| formula | space group | system | method | remark | substitution energy [eV] |
|---|---|---|---|---|---|
| Ag7Al3 | Pm | Cd substituting for Ag (site 3 of 7), 1 in 28 | LDA | doubtful: it includes the strain energy of another functional's geometry | -0.05 |
| Sr2Ag3ZnAl4 | C222 | Cd substituting for Ag (4-fold site), 1 in 9 | PET-OMat-S (machine-learned potential) | - | 0.17 |
| Be₂PN₃ | #36 | Se at the N position (Se_N) (next to 3 Be and 1 P), on 1 of 18 sublattice sites | PET-OMat-S (machine-learned potential) | - | 5.19 |
| LaCo₄B | #191 | Zr at the La position (Zr_La) (18-fold site), on 1 of 6 sublattice sites | HSE | doubtful | -2.19 |
| TaVGe | #189 | Sn at the vanadium position (Sn_V), on 1 of 9 sublattice sites | vdW-DF2 | doubtful: it includes the strain energy of another functional's geometry | 2.98 |
| MgO₂ | #205 | Sb at the Mg position (Sb_Mg), on 1 of 16 sublattice sites | GGA-PBEsol | - | 6.48 |
| fergusonite GdNbO₄ | - | Mg at the Nb position (Mg_Nb), on 1 of 4 sublattice sites | MACE-MPA-0 (machine-learned potential) | - | 7.13 |
| Mo3Ir | Pm-3n | Cd substituting for Mo, 1 in 24 | r²SCAN | - | 1.41 |
| AlB₃P₃As | #6 | Si at the As position (Si_As), on 1 of 8 sublattice sites | SCAN+rVV10 | doubtful: it includes the strain energy of another functional's geometry | 0.81 |
| A15 Nb₃Ge | - | Rh at the Ge position (Rh_Ge), on 1 of 8 sublattice sites | r2SCAN+SOC | - | 0.00 |
| Sr₃Cu₉Al₂ | #12 | Zn at the Cu position (Zn_Cu) (4-fold site), on 1 of 18 sublattice sites | r²SCAN | - | -0.28 |
| InAl2P3 | P3m1 | Zn substituting for Al (site 4 of 4), 1 in 16 | r²SCAN | - | 1.47 |